Computed values

Calculations on BiSbSeTe<sub>2</sub> in No. 166 with HSE06+D3(BJ) (remark: doubtful: it includes the strain energy of another functional's geometry) yield an E<sub>form</sub> of -0.24 eV/atom.
Calculations on the (100) face of tungsten molybdenum carbide (W<sub>3</sub>MoC<sub>4</sub>) in No. 44 (d<sub>slab</sub> = 4.3 Å) with GGA-PBEsol yield a WF of 4.54 eV.
With r²SCAN, we obtain for a vanadium-on-In substitution in intermetallic Pd<sub>3</sub>In in No. 221 (1 in every 8 substituted) a DOS within ~0.4 eV of E<sub>F</sub> of 0.626 states/eV per atom.
With GGA-PBEsol, we obtain for a (100) film of CuAsSe2 (about 8 Å thick (on the ordered crystal's own axes), with Sb for the outermost As) a theoretical E<sub>g</sub> of 0.31 eV.
With HSE, we obtain for a neutral Rh-on-Mg antisite in Mg3RhPd2Ga3 in P-62m (27-atom cell, from the pure elements) (remark: doubtful: it includes the strain energy of another functional's geometry) a defect formation energy of -0.13 eV.
Calculations on Mo substituting for Zr in Zr2S in P63/mmc (1 in 16) with HSE yield a substitutional energy of 2.51 eV.
Calculations on intermetallic BaMgAu<sub>2</sub>Ga in No. 119 with BEEF-vdW (remark: doubtful: it includes the strain energy of another functional's geometry) yield an E<sub>form</sub> of -0.59 eV/atom.
Calculations on a neutral As vacancy (site 3 of 4) in indium aluminum arsenide (InAl<sub>5</sub>As<sub>6</sub>) in No. 146 (pure-element reservoirs, 24-atom supercell) with MACE-MPA-0+D3(BJ) (machine-learned potential) yield a defect formation energy of 3.75 eV.